DFT (r2SCAN) predicts that a (010) slab of Ta-W-Mo compound Ta2WMo2 (space group #69) (6.8 Å film) has a calculated bandgap of 0.00 eV.